Simulation summary

polar orthorhombic (Pca21) ZrO2 with Ce on 12.5% of the cation sites, (111) film at 0% biaxial strain, one quasi-random Zr28Ce4O64 cell, uniform polarization reversal with oxygen crossing the cation planes, through Pbcm by r2SCAN meta-GGA (remark: the same calculation in r2SCAN+rVV10 missed its lab check; real films switch at far lower fields) → intrinsic coercive field from the path's steepest slope (forward) 13.7 MV/cm, intrinsic coercive field from the path's steepest slope (backward) 13.7 MV/cm
amorphous indium zinc oxide with an atomic In:Zn ratio of 1:5, O atom (bonded to 4 Zn at 1.93 to 2.00 Å), non-defective cell, melt-quench realization 5 by LAK on r2SCAN geometries (remark: such values missed their lab check; a learned potential made the glass) → quadrupole coupling C_Q of ¹⁷O -1.66 MHz
Co6 adsorbed on NH2-terminated α-cristobalite SiO2(101) with 4.9 groups per nm², lowest-lying isomer found, unreacted with the support by DFT (PBEsol) (remark: the same calculation in r2SCAN+rVV10 missed its lab check; may include a change of the surface itself; rests on an intact structure that is metastable against reacting with the surface; the surface is metastable, as it has a lower form) → energy to split into adsorbed clusters of 4 and 2 atoms 3.73 eV
Y,W co-doped antipolar orthorhombic Pbca HfO2 with 6.25% Y and 3.12% W on the cation sites, fully relaxed, single Hf29Y2WO64 SQS by r2SCAN+rVV10 → mean Bader charge of Y 2.25 e, mean Bader charge of Hf 2.73 e, mean Bader charge of W 3.15 e, mean Bader charge of O -1.36 e
N diffusion along the coincidence interface of Mo(110) with N-terminated WC-type TaN(0001), 15:14 heterointerface supercell, azimuthal angle 0.4°, misfit strain of 1.4% and -0.7% accommodated in TaN by r2SCAN meta-GGA (remark: this method missed its lab check; an idealized interface) → migration barrier of the interstitial N (along [-111]) 2.43 eV, migration barrier of the interstitial N (along [1-12]) 2.43 eV
monoclinic ZrO2, pair made of Ta incorporated on the Zr sublattice and Al incorporated on the Zr sublattice, charge 0, atom: O with 1 Al at 2.02 Å, 1 Ta at 2.05 Å and 1 Zr at 2.15 Å, 2.0 Å from the defect by HSE06 ΔSCF on r2SCAN geometries (remark: such values missed their lab check) → core-level O 1s binding-energy shift (relative to the same site in the perfect crystal) 0.06 eV, core-level O 1s binding-energy shift (relative to the mean over O's sites in the perfect crystal) -0.19 eV
O4 Si1 Zr1 (space group I41/amd, #141), Al incorporated on the Si sublattice, charge +1, spin 1, about C2 symmetry, nucleus: O with 1 Si at 1.63 Å and 2 Zr at 2.15 to 2.28 Å, 2.78 Å from the atom with the most spin, mean of 2 alike by HSE06 hybrid DFT (remark: a lower, rearranged state exists) → isotropic ¹⁷O hyperfine coupling a -1.79 MHz, axial ¹⁷O hyperfine coupling b (A∥ = a + 2b) -2.31 MHz, quadrupole coupling eQVzz/h of ¹⁷O -2.54 MHz, field-gradient asymmetry η 0.75, net spin on the atom (in its Voronoi cell) 0.024 electrons, net s spin on the atom (in its PAW sphere) 0.001 electrons
initially bare ZrN(100), after adsorbing 4.8 O per nm², 0.84 nm² cell by RPBE//r2SCAN+rVV10 (remark: a rebuilt layer, which a real surface needn't reach) → work function 3.55 eV, change in work function from the unmodified surface 1.42 eV
orthorhombic perovskite PbZrO3 (space group Pbam, #55), Ge incorporated on the Zr sublattice by r2SCAN with HSE06 band edges (remark: the carriers may be the host's own; a charge may not be stable; such peaks were too low in GaN) → emission peak if radiative (electron capture at charge +4) 2.19 eV
La_Sr-doped cubic SrTiO3 (Pm-3m) at 6.25% Sr-site occupancy (1.0×10^21 cm^-3), periodic dopants in charge state q = 0, undoped lattice parameters from r2SCAN by r2SCAN meta-GGA (remark: not checked against measurements; forms that distort the whole host were lower) → mean linear lattice strain if the cell were freed 0.046 %, linear lattice strain per dopant density 0.44 Å³, calculated change in the band gap from the dopants' lattice strain alone -0.003 eV
F on O's site in amorphous InGaZnO4 (cooled at 270 K/ps), at an O site originally bonded to Ga at 1.90 Å, Ga at 2.04 Å, In at 2.12 Å, In at 2.30 Å by HISS (remark: a learned potential made the glass; not checked against measurements; one site in one model; one of its charges may have a lower form; includes a lasting rearrangement of the glass) → transition level below conduction band (+1/-1) -0.79 eV
Cd1 Te1, Pd incorporated on the Cd sublattice, each chemical potential set to the energy per atom of the pure element by r2SCAN+rVV10 with HSE06 band edges (remark: not checked against measurements) → formation energy with Fermi level in mid gap 1.96 eV, most stable charge with Fermi level in mid gap 0.00 e